Simulation summary

compound  symmetry  case  functional  remark  result
Hg₃S₂Se  Cc  -  SevenNet-l3i5 (machine-learned potential)  -  volume 28.3 Å³/atom
Mg2Cd3HgTe6  P-4m2  neutral Cd-on-Te antisite (site 2 of 3), 24-atom cell, from the pure elements  hybrid DFT (HSE06)  doubtful: it includes the strain energy of another functional's geometry  formation energy 4.14 eV
HfZrPtTe₆  P3m1  V_Te[0] (site 3 of 6), 36-atom cell  rev-vdW-DF2  doubtful: the average over energy may be far from the value at the Fermi level itself, and can even change the other way  density of states within about 0.4 eV of the Fermi level 0.378 states/eV per atom
BeCdSe₂(110) surface  I4̄2d  8.0 Å film  DFT (LDA)  -  ionization energy 6.12 eV
scandium oxyiodide  -  atomically thin sheet  hybrid DFT (HSE06)  -  ionization energy 6.38 eV
YLuBiSbO8  C2  -  TASK  -  calculated band gap 2.22 eV
Fe3B7O13Cl  R3c  neutral B vacancy (site 2 of 3), 48-atom cell  DFT (r2SCAN)  -  net spin moment of the cell 27 μB; largest spin moment on one atom 3.699 μB
disilicon carbide  I4̄m2  V_Si[0] (next to 2 C), 54-atom cell, Si-rich  DFT (LDA)  doubtful: it includes the strain energy of another functional's geometry  formation energy 0.45 eV
hexagonal-diamond Ge  P63/mmc  Bi substituting for Ge, 1 in 48  DFT-PBEsol  -  calculated gap between filled and empty levels 0.000 eV
Sc5As4Se  Immm  (010) surface, 8.1 Å film  DFT (r2SCAN)  -  density of states within about 0.2 eV of the Fermi level 0.266 states/eV per atom
ZnAl₅S₈  I4̄m2  V_S[0] (next to 3 Al and 1 Zn), 28-atom cell  DFT-PBEsol  -  density of states within about 0.4 eV of the Fermi level 0.202 states/eV per atom
Mg5P8  C2/m  Sc substituting for Mg (site 3 of 3), 1 in 10  LAK  doubtful: it includes the strain energy of another functional's geometry  substitution energy -0.90 eV
MoAl(110) surface  Fd3̄m  6.5 Å film  r2SCAN+D3(BJ)-ATM  -  surface energy 2.49 J/m2
GeSi₂(001) surface  Pmna  5.5 Å film, hydrogen-capped  DFT (r2SCAN)  -  electron affinity 3.19 eV
Na3Li2SbO5  Cm  -  PBEsol+D3  doubtful: it includes the strain energy of another functional's geometry  formation energy -1.74 eV/atom
BaPtZn(112̄0) surface  P6̄m2  8.8 Å film  hybrid DFT (HSE06)  doubtful: it includes the strain energy of another functional's geometry  surface energy 0.65 J/m2